Formula & System & Method & Remark & Result \\
\hline
silanol-terminated SiO2 (α-cristobalite, (101) face) with 4.9 single ≡Si–OH sites per nm² & O atom (in C9H17HfN2O3; bonded to 2 O) of the adsorbed product of the step O-Hf(C5H5)(NMe2)2* + O3 → O-Hf(NMe2)2(C5H5O3)* (earlier: HfCp(NMe2)3 binds at O-H and loses NMe2 as HNMe2), coverage 0.61 per nm² & PBEsol ΔSCF on r2SCAN+rVV10 geometries & its lab check passed, but had no case like this; the product may have lower forms; less sure, as electrons probably drifted into a level that the hole pulls down & O 1s core ionization energy (relative to the vacuum level of the surface with no adsorbate, calibrated using one experimental peak) 539.96 eV; O 1s BE shift from the substrate signal 2.02 eV \\
hydroxylated α-Al2O3(0001) slab carrying 15.3 bridging OH groups per square nanometer of surface & surface O atom (bonded to H and 2 Al, and to Ga of the adsorbate; donating 2 H bonds to O; 0.1 Å above the adsorbate-free surface's top heavy atom) beside intact adsorbed GaEt3, coverage 0.73 per nm² & PBEsol ΔSCF on r2SCAN+rVV10 geometries & its lab check passed, but had no case like this & O 1s core ionization energy (relative to the vacuum level of the surface with no adsorbate, calibrated using one experimental peak) 535.93 eV; O 1s BE shift from the substrate signal 1.59 eV \\
amorphous HfO2 between Ti3AlC(001) electrodes & O atom (bonded to 1 Al at 1.84 Å, 1 Hf at 1.95 Å and 1 Ti at 2.07 Å; 1.3 Å outside the electrode's outer plane) in a stack & r2SCAN ΔSCF & atoms' shifts narrowly missed their lab check; one small model of the interface; the stack's own moments are left out; the oxide's binding energies are probably too high & O 1s XPS peak position in binding energy (E_F = 0, calibrated to one measured peak) 530.81 eV \\
hydroxylated monoclinic HfO2(001), with 7.6 bridging OH per nm² & surface O atom (bonded to 2 Hf, and to Hf of the adsorbate; 0.6 Å below the adsorbate-free surface's top heavy atom; one of 2 alike) beside the adsorbed product of the step O-H* + Hf(NEtMe)4 → O-Hf(NEtMe)3* + HNEtMe, coverage 0.95 per nm² & HSE06 ΔSCF on r2SCAN+rVV10 geometries & its lab check passed, but had no case like this; the product may have lower forms & O 1s core ionization energy (relative to the vacuum level of the surface with no adsorbate, calibrated using one experimental peak) 534.84 eV; O 1s BE shift from the substrate signal -0.47 eV \\
amorphous InGaZnO4 with 6.9 OH per nm² & surface O atom (bonded to H, In and Zn; donating an H bond to O; 0.5 Å below the surface's top heavy atom) & PBEsol ΔSCF on r2SCAN+rVV10 geometries & its lab check passed, but had no case like this; one small patch, and a learned potential made the glass; the surface is metastable, as it has a lower form & O 1s XPS binding energy on the vacuum scale with single-line experimental calibration 535.84 eV; O 1s BE shift from the substrate signal 1.19 eV \\
Ta(110) (clean surface) & O atom (bonded to H and C, and to 2 Ta of the surface) of intact adsorbed MeOH, coverage 0.81 per nm² & r2SCAN ΔSCF on r2SCAN+rVV10 geometries & at best metastable, as a reacted form is lower & BE(O 1s) relative to the Fermi edge with single-line experimental calibration 533.81 eV \\
Mo(110)/m-HfO2(010)/Mo(110) (+5.6 O/nm²) & O atom (bonded to 4 Hf at 2.12 to 2.31 Å; 4.3 Å into the monoclinic HfO2(010) from the electrode's outer plane) in a stack & PBEsol ΔSCF on r2SCAN geometries & atoms' shifts narrowly missed their lab check; one small model of the interface; the oxide's binding energies are probably too high & O 1s XPS peak position in binding energy (E_F = 0, calibrated to one measured peak) 531.49 eV \\
amorphous HfO2 between W(110) electrodes & O atom (bonded to 2 Hf at 2.15 to 2.26 Å and 3 W at 2.20 to 2.58 Å; 1.6 Å into the amorphous HfO2 from the electrode's outer plane) in a stack & LAK ΔSCF on r2SCAN geometries & atoms' shifts narrowly missed their lab check; one small model of the interface; the stack has a lower, rebuilt form; the oxide's binding energies are probably too high & O 1s XPS peak position in binding energy (E_F = 0, calibrated to one measured peak) 531.20 eV \\
clean NiAl(110) slab & O atom (bonded to C and Ti, and to Al of the surface; one of 3 alike) of intact adsorbed Ti(OMe)4, coverage 1.08 per nm² & r2SCAN ΔSCF on r2SCAN+rVV10 geometries & its lab check passed, but had no case like this & BE(O 1s) relative to the Fermi edge with single-line experimental calibration 531.82 eV \\
clean AlN(10-10) slab & O atom (bonded to Mo, and to Al of the surface) of intact adsorbed MoO2Cl2, coverage 1.08 per nm² & r2SCAN ΔSCF on r2SCAN+rVV10 geometries & its lab check passed, but had no case like this; partly dissociated, with a bond stretched by over 18%; at best metastable, as a reacted form is lower; less sure, as electrons probably drifted into a level that the hole pulls down & O 1s core ionization energy (relative to the vacuum level of the surface with no adsorbate, calibrated using one experimental peak) 536.23 eV \\
Ir(111)-(2×2) with 0.25 ML of O in fcc sites & O atom (in O2; bonded to O, and to Ir of the surface) of reacted O3 (split into O2 (on Ir) and O (on Ir)), coverage 0.98 per nm² & RPBE ΔSCF on r2SCAN+rVV10 geometries & other products may be lower & BE(O 1s) relative to the Fermi edge with single-line experimental calibration 530.72 eV \\
Mo(110), with half a layer of O in threefold hollows (2×1) & surface O atom (bonded to H and 2 Mo; donating an H bond to O; 0.5 Å above the adsorbate-free surface's top heavy atom) beside reacted HCOOH (split into CHO2 (on Mo) and H (on O)), coverage 0.89 per nm² & PBEsol ΔSCF on r2SCAN+rVV10 geometries & other products may be lower & BE(O 1s) relative to the Fermi edge with single-line experimental calibration 531.30 eV \\
(0001) surface of β-Si3N4 with NH2 and NH coverages of 6.0 and 6.0 nm⁻² & O atom (bonded to C and Hf; one of 4 alike) of intact adsorbed Hf(OEt)4, coverage 0.67 per nm² & r2SCAN ΔSCF on r2SCAN+rVV10 geometries & its lab check passed, but had no case like this & O 1s core ionization energy (relative to the vacuum level of the surface with no adsorbate, calibrated using one experimental peak) 535.18 eV \\
Si(100)-(2×1) with every dimer capped by one OH and one H, the OH groups aligned on one side of the row & surface O atom (bonded to H and Si, and to Al of the adsorbate; donating an H bond to O; 0.1 Å below the adsorbate-free surface's top heavy atom) beside intact adsorbed AlCl3, coverage 0.85 per nm² & PBEsol ΔSCF on r2SCAN+rVV10 geometries & its lab check passed, but had no case like this & O 1s core ionization energy (relative to the vacuum level of the surface with no adsorbate, calibrated using one experimental peak) 537.70 eV \\
monoclinic HfO2(010) between TiN(001) electrodes with 3.7 more O per nm² & O atom (bonded to 4 Hf at 2.05 to 2.22 Å; 2.6 Å from the defect's centre; 4.5 Å into the monoclinic HfO2(010) from the electrode's outer plane) at interstitial O (2.0 Å into the monoclinic HfO2(010) from the electrode's outer plane) in a stack & r2SCAN ΔSCF & atoms' shifts narrowly missed their lab check; one small model of the interface; includes a wider rearrangement of the stack; the oxide's binding energies are probably too high & O 1s XPS peak position in binding energy (E_F = 0, calibrated to one measured peak) 531.33 eV \\
Ru(0001), with a full layer of H in fcc hollows & O atom (in CH3O; bonded to C, and to 3 Ru of the surface) of reacted HCHO (turned into CH3O (with H from the slab, on Ru)), coverage 0.99 per nm² & RPBE ΔSCF on r2SCAN+rVV10 geometries & other products may be lower & BE(O 1s) relative to the Fermi edge with single-line experimental calibration 531.43 eV \\
hydroxylated wurtzite ZnO(0001), with 5.6 bridging OH per nm² & surface O atom (bonded to H and 3 Zn; level with the adsorbate-free surface's top heavy atom) beside the adsorbed product of the step OH* + EtSH → SEt* + H2O, coverage 0.92 per nm² & r2SCAN ΔSCF on r2SCAN+rVV10 geometries & its lab check passed, but had no case like this; the slab has an unscreened polarization field; the slab's own field lowers the top's lines by roughly 0.2 eV against the substrate's; the product may have lower forms & O 1s core ionization energy (relative to the vacuum level of the surface with no adsorbate, calibrated using one experimental peak) 534.49 eV; O 1s BE shift from the substrate signal 1.21 eV; O 1s CLS in the initial-state approximation, relative to the substrate peak 0.19 eV \\
bare NiSi(010), in the setting Pnma, whose b is the shortest axis & O atom (bonded to C, and to Si of the surface) of intact adsorbed HCOOH, coverage 0.89 per nm² & r2SCAN ΔSCF on r2SCAN+rVV10 geometries & its lab check passed, but had no case like this; the thin slab distorts; the surface is metastable, as it has a lower form & BE(O 1s) relative to the Fermi edge with single-line experimental calibration 531.68 eV \\
hydroxylated monoclinic ZrO2(-111), with 4.5 bridging OH per nm² & surface O atom (bonded to 3 Zr, and to Zr of the adsorbate; 0.9 Å below the adsorbate-free surface's top heavy atom) beside the adsorbed product of the step O-Zr(C5H5)(NMe2)2* + O3 → O-Zr(NMe2)2(C5H5O3)* (earlier: ZrCp(NMe2)3 binds at O-H and loses NMe2 as HNMe2), coverage 0.75 per nm² & r2SCAN ΔSCF on r2SCAN+rVV10 geometries & its lab check passed, but had no case like this; the product may have lower forms & O 1s core ionization energy (relative to the vacuum level of the surface with no adsorbate, calibrated using one experimental peak) 534.65 eV; O 1s BE shift from the substrate signal -0.01 eV; O 1s CLS in the initial-state approximation, relative to the substrate peak 0.07 eV; final-state term of ΔE_B(O 1s) relative to the substrate peak -0.08 eV \\
4H-SiC(0001), with one H on each top Si atom & O atom (in OH; bonded to H, and to Si of the surface; donating an H bond to N) of reacted N2O (split into N2 (with no bond to the surface) and OH (with H from the slab, on Si)), coverage 1.02 per nm² & r2SCAN ΔSCF on r2SCAN+rVV10 geometries & other products may be lower & O 1s core ionization energy (relative to the vacuum level of the surface with no adsorbate, calibrated using one experimental peak) 537.18 eV \\
TiN(111) with a complete O monolayer at the would-be N positions and 1/3 ML of H bound to O & surface O atom (bonded to 3 Ti, and to Al of the adsorbate; level with the adsorbate-free surface's top heavy atom) beside reacted AlMe2(OiPr) (turned into C5H14AlO (with H from the slab, on O)), coverage 1.08 per nm² & PBEsol ΔSCF on r2SCAN+rVV10 geometries & its lab check passed, but had no case like this; an idealized termination; other products may be lower & BE(O 1s) relative to the Fermi edge with single-line experimental calibration 531.24 eV \\
TiN(001)/m-ZrO2(010)/TiN(001) stack with 5.5 extra O atoms per nm² & O atom (bonded to 1 Ti at 1.98 Å and 2 Zr at 2.08 to 2.17 Å; 0.9 Å from the defect's centre; 2.0 Å into the monoclinic ZrO2(010) from the electrode's outer plane) at an O vacancy (2.0 Å into the monoclinic ZrO2(010) from the electrode's outer plane) in a stack & LAK ΔSCF on r2SCAN geometries & atoms' shifts narrowly missed their lab check; one small model of the interface; includes a wider rearrangement of the stack; atoms move off their sites; the defect has rebonded away from its first site; the oxide's binding energies are probably too high & O 1s XPS peak position in binding energy (E_F = 0, calibrated to one measured peak) 530.33 eV \\
Ge(100)-(2×1) with every dimer capped by one OH and one H, the OH groups aligned on one side of the row & surface O atom (bonded to Ge, and to Mo of the adsorbate; level with the adsorbate-free surface's top heavy atom) beside the adsorbed product of the step O-H* + MoO2Cl2 → O-MoO2Cl* + HCl, coverage 0.78 per nm² & HSE06 ΔSCF on r2SCAN+rVV10 geometries & its lab check passed, but had no case like this; the product may have lower forms & O 1s core ionization energy (relative to the vacuum level of the surface with no adsorbate, calibrated using one experimental peak) 535.67 eV \\
hydroxylated bixbyite In2O3(111), with 3.4 bridging OH per nm² & surface O atom (bonded to 2 In, and to Hf of the adsorbate; 0.3 Å below the adsorbate-free surface's top heavy atom) beside the adsorbed product of the step O-H* + HfCl4 → O-HfCl3* + HCl, coverage 0.56 per nm² & HSE06 ΔSCF on r2SCAN+rVV10 geometries & its lab check passed, but had no case like this; the product may have lower forms & O 1s core ionization energy (relative to the vacuum level of the surface with no adsorbate, calibrated using one experimental peak) 534.71 eV; O 1s BE shift from the substrate signal 0.88 eV \\